First-principles data

We ran r²SCAN+rVV10 on tetragonal Ti2CuHg2 (space group I4/mmm, tetragonal) and found that its D_calc is 10.71 g cm⁻³, its energy above the convex hull of competing phases is 72 meV per atom, its E_coh is 3.15 eV atom⁻¹ and its D(EF) is 0.41 per eV per atom.

We ran DFT (r2SCAN) on a (210) slab of cubic Na3SeF (space group Pm-3m, cubic) and found that its surface formation energy is 0.56 J/m2.

When a neutral vacancy on the Bi sublattice in trigonal Bi4MgS7 (space group P-3m1, trigonal) is calculated with r²SCAN+rVV10, the net magnetic moment of the vacancy supercell relative to the pristine supercell is 1 Bohr magnetons.

We ran r²SCAN+rVV10 on orthorhombic TlBa2AlS4 (space group Pnma, orthorhombic) and found that its bulk modulus is 38 GPa.

We ran r²SCAN+rVV10 on rhombohedral TlCl3 (space group R-3c, rhombohedral) and found that its D_calc is 5.02 g cm⁻³, its energy above the convex hull of competing phases is 42 meV per atom and its E_coh is 2.47 eV atom⁻¹. In the lab, TlCl3 (C2/m) shows a cohesive energy of 2.23 eV per atom (heats of formation). In the lab, TlCl3 (monoclinic, C2/m) shows a density of 4.7 g/cm³.

We ran DFT (r2SCAN) on cubic Ti6Fe7Al16 (space group Fm-3m, cubic) and found that its maximum local magnetic moment is 2.12 Bohr magnetons, its saturation magnetisation μ_0M_s is 0.09 T, its absolute value of the spin polarization at EF is 4 % and its energetic preference for ferromagnetism over the lowest-lying alternative ordering is -84 meV per magnetic atom.

We ran DFT (r2SCAN) on LiMgAlS3 (space group Cc) and found that its ΔEf is -1.52 eV atom⁻¹.

We ran DFT (r2SCAN) on the (0001) surface of Sc3HfHgB7 (space group P-3m1) and found that its electron work function is 4.34 eV.

When monoclinic KIrTe3 (space group P21/m, monoclinic) is calculated with r²SCAN+rVV10, the shear modulus of elasticity is 16 GPa and the Young's modulus is 42 GPa.

We ran hybrid DFT (HSE06) on TlRhGeS4 (space group R-3) and found that its theoretical Eg^dir is 2.02 eV and its theoretical band gap with SOC is 1.91 eV.

We ran DFT (r2SCAN) on a neutral Fe vacancy in Fe6Ni7Al14 (space group R-3) and found that its net magnetic moment of the vacancy supercell relative to the pristine supercell is 1.31 Bohr magnetons.

When trigonal Mn6In2O9 (space group P-31m, trigonal) is calculated with r²SCAN+U, the maximum local magnetic moment is 4.17 Bohr magnetons, the saturation magnetisation μ_0M_s is 0.00 T and the energetic preference for ferromagnetism over the lowest-lying alternative ordering is -48 meV per magnetic atom.